Simulation summary

revPBE predicts that Ca4ZnO5 (I4/m) has a CBM effective mass of 0.40 m_0. PBEsol predicts that Ba2CdGeO5 (Pmm2) (P = 12 GPa) has a near-Fermi-level density of states (DOS, window half-width ≈ 0.2 eV) of 0.156 states/eV per atom. PBEsol gives orthorhombic magnesium silicon nitride (Pna21) (ε_biax = +2% in the (010) plane) a lowest zone-centre optic mode frequency (negative when imaginary) of 204.4 cm^-1 and a relative permittivity εr (electronic contribution, averaged over directions) of 4.457. PBE gives scandium monoarsenide (Fm-3m) (P = 16 GPa) a near-Fermi-level density of states (DOS, window half-width ≈ 0.2 eV) of 0.134 states/eV per atom.